Computed values

Calculations on V4MnMo3 (space group P4/mmm) (P4/mmm order with 50% unlike pairs) with RPA@r2SCAN yield a relative energy E_rel (reference: Im3̄m ordering) of -19.30 meV/atom.